Calculations on Pt₂Ge₃ [#11] with r2SCAN yield an electronic DOS at the Fermi energy of 0.33 per eV per atom.
With r²SCAN+rVV10, we obtain for Ca8As5Se [I-4] an electronic DOS at the Fermi energy of 0.46 per eV per atom.
With r2SCAN, we obtain for HfFe₄Ni₁₅ [#123] an electronic DOS at the Fermi energy of 0.57 per eV per atom.
With r2SCAN, we obtain for CePt₅ [#191] an electronic DOS at the Fermi energy of 0.97 per eV per atom.
Calculations on Y₃Mg₃RhIrCu [#174] with r2SCAN yield an electronic DOS at the Fermi energy of 0.63 per eV per atom.
With r2SCAN, we obtain for CaAgAl4 [C2/m] an electronic DOS at the Fermi energy of 0.37 per eV per atom.
With r2SCAN, we obtain for Ba₂Sr₅Mg [#55] an electronic DOS at the Fermi energy of 1.00 per eV per atom.
Calculations on La2GaAl3 [Pmm2] with r2SCAN yield an electronic DOS at the Fermi energy of 0.51 per eV per atom.
Calculations on In₂Pa₂S₅ [#64] with r²SCAN+rVV10 yield an electronic DOS at the Fermi energy of 0.20 per eV per atom.
With r2SCAN, we obtain for Zr2PtBe2 [P4/mbm] an electronic DOS at the Fermi energy of 0.61 per eV per atom.
With r2SCAN, we obtain for Ni₅Pt₆ [#1] an electronic DOS at the Fermi energy of 0.79 per eV per atom.
Calculations on SrCu₃Al₂ [#63] with r2SCAN yield an electronic DOS at the Fermi energy of 0.41 per eV per atom.
With r²SCAN+rVV10, we obtain for La4YS7 [Cm] an electronic DOS at the Fermi energy of 0.14 per eV per atom.
With r2SCAN, we obtain for YRh₄Al₃ [#166] an electronic DOS at the Fermi energy of 0.24 per eV per atom.
With r2SCAN, we obtain for ScMg₂Pd₂Zn [#26] an electronic DOS at the Fermi energy of 0.51 per eV per atom.
Calculations on Nb₄Pt [#12] with r2SCAN yield an electronic DOS at the Fermi energy of 0.76 per eV per atom.
With r2SCAN, we obtain for UReC₂ [#62] an electronic DOS at the Fermi energy of 0.48 per eV per atom.
With r2SCAN, we obtain for Sc₃Zr₃FeSb₂ [#189] an electronic DOS at the Fermi energy of 0.66 per eV per atom.
With r2SCAN, we obtain for Ba₈In₃ [#221] an electronic DOS at the Fermi energy of 0.62 per eV per atom.
With r²SCAN+U+rVV10, we obtain for Rb₂AgCuBr₄Cl₂ [#139] an electronic DOS at the Fermi energy of 0.17 per eV per atom.
With r2SCAN, we obtain for Pd₂PtSn₄ [#166] an electronic DOS at the Fermi energy of 0.32 per eV per atom.
With r2SCAN, we obtain for BaAgGaGe₂ [#119] an electronic DOS at the Fermi energy of 0.20 per eV per atom.
With r2SCAN, we obtain for Sr₄Pd₄Si [#86] an electronic DOS at the Fermi energy of 0.45 per eV per atom.
Calculations on Ba3Cu4Zn2 [C2/m] with r2SCAN yield an electronic DOS at the Fermi energy of 0.59 per eV per atom.